Simulation summary

## amorphous In-Zn oxide (In:Zn = 2:1), 13 O atoms (those within 4 Å of the defect) at an O vacancy (charge +2; the missing O was bonded to 3 In and 1 Zn; nearest metals In at 2.3 Å, Zn at 2.4 Å, In at 2.7 Å, In at 2.8 Å and In at 3.0 Å)
r2SCAN results
remark: not checked against measurements; a learned potential made the glass; includes a lasting rearrangement of the glass; without the cell's charged background, about 0.2 eV higher per unit of positive charge
initial-state ⟨EB(defect) − EB(no defect)⟩ for the O 1s level of the same atoms: 0.41 eV

## non-crystalline In-Ga oxide of metal composition In:Ga = 1:2, 13 O atoms (those within 4 Å of the defect) at an O vacancy holding one H (charge +1; as H on metal; the missing O was bonded to 3 Ga; nearest metals Ga at 1.9 Å, Ga at 1.9 Å, Ga at 2.6 Å, In at 3.2 Å and Ga at 3.3 Å)
r2SCAN results
remark: not checked against measurements; a learned potential made the glass; without the cell's charged background, about 0.2 eV higher per unit of positive charge
initial-state ⟨EB(defect) − EB(no defect)⟩ for the O 1s level of the same atoms: -0.08 eV